Calculated properties

Crystal, Space group, Case, Functional, Remark, Result
CrF6Rb2, No. 225, -, r2SCAN+U and HSE06, -, strongest infrared line 609 cm-1; strongest infrared line's intensity 1500 km/mol; total infrared intensity 1868 km/mol; highest polar longitudinal frequency 673 cm-1
gamma-O3W, -, -, r2SCAN meta-GGA, without LO-TO splitting, highest zone-center phonon frequency 1075 cm-1
CrF6In2, No. 2, at 300 K, r2SCAN+U, -, lattice thermal conductivity (a) 1.7 W/(m K); lattice thermal conductivity (b) 1.2 W/(m K); lattice thermal conductivity (c) 2.0 W/(m K)
AgBaSb, No. 187, -, r2SCAN and r2SCAN+rVV10, -, highest polar longitudinal frequency 160 cm-1
Mg31O32Zn, No. 221, at 600 K, r2SCAN meta-GGA, -, median free path (heat carriers) 65 nm; median speed (heat carriers) 6.2 km/s; median lifetime (heat carriers) 11 ps
SrIrO4, C2/c, -, r2SCAN meta-GGA, has imaginary modes; without LO-TO splitting, highest zone-center phonon frequency 779 cm-1
As4HfNi3PdZr2, No. 6, -, r2SCAN + spin-orbit coupling, "The undoped crystal's own electrons and holes change the coefficient by 10 μV/K or more up to 10²¹ per cm³ at 300 K, up to 10²¹ at 600 K and up to 10²¹ at 900 K, and the second set's often at heavier doping and lower temperature too. Those values, of which some even have their sign reversed, hang on the overlap, and on giving electrons and holes the same relaxation time. r2SCAN can close a real gap. HSE06 gives these bands no gap", undoped carriers of each sign (300 K) 3.6e+20 per cm³; undoped carriers of each sign (600 K) 4.9e+20 per cm³; undoped carriers of each sign (900 K) 7.1e+20 per cm³
Cs2Pd3S6U, No. 69, -, r2SCAN+rVV10, -, calculated least direct gap 0.27 eV; calculated band gap with spin-orbit coupling 0.06 eV
Br4Nb, No. 12, at 300 K, r2SCAN+rVV10, -, lattice thermal conductivity 1.9 W/(m K); isotopically pure lattice thermal conductivity 1.9 W/(m K); lattice thermal conductivity in 100 nm grains 1.5 W/(m K); lattice thermal diffusivity 1.4 mm²/s; isochoric heat capacity 1.38 MJ/(m³ K); heat capacity weighted anharmonic linewidth percent of frequency 2.1
AgCuO4Sc2, No. 187, -, r2SCAN meta-GGA, signs depend on the cell's orientation, second-harmonic coefficient (d22) -0.73 pm/V
CaFeF5, P21/c, at 300 K, r2SCAN+U, -, frequency below which heat is carried in 100 nm grains (50%) 70 cm-1; frequency below which heat is carried in 100 nm grains (90%) 355 cm-1
BaFe2GdO5, No. 51, -, r2SCAN+U, -, net magnetic moment 0.00 μB/atom
AgGaSeTe, No. 24, at 300 K, r2SCAN+rVV10, -, lattice thermal conductivity (a) 0.58 W/(m K); lattice thermal conductivity (b) 0.64 W/(m K); lattice thermal conductivity (c) 0.57 W/(m K)
Ba5S6Sr, No. 12, at 600 K, r2SCAN+rVV10, -, median free path (heat carriers) 42 nm; median speed (heat carriers) 2.1 km/s; median lifetime (heat carriers) 17 ps
Ca2CoO6Ta, No. 11, -, r2SCAN+U, without LO-TO splitting, highest zone-center phonon frequency 879 cm-1
Y2TeSe2, Immm, at 600 K, r2SCAN+rVV10, -, lattice thermal conductivity (a) 2.5 W/(m K); lattice thermal conductivity (b) 2.8 W/(m K); lattice thermal conductivity (c) 1.4 W/(m K)